{"compound": "V4W3Al", "space_group": "Im-3m", "system": "substrate: MgO(001)", "method": "r²SCAN", "misfit strain for the best simple lattice match to MgO(001) [%]": 2.9, "lattice mismatch strain on MgO(001) (best symmetry-preserving match) [%]": 2.9, "ε_misfit for the best simple lattice match to MgO(001) without symmetry breaking [%]": 2.9, "minimum matching area on MgO(001) within 2% lattice mismatch [Å²]": 141}